First-principles data

rock-salt CaO in Fm-3m, Sr substituting for Ca, 1 in 27
functional: r2SCAN meta-GGA
substitution energy: 0.77 eV

orthorhombic Hf3CoGe2 in Pnma, (100) surface, 5.3 Å thick film
functional: DFT (PBEsol)
surface energy: 1.98 J/m²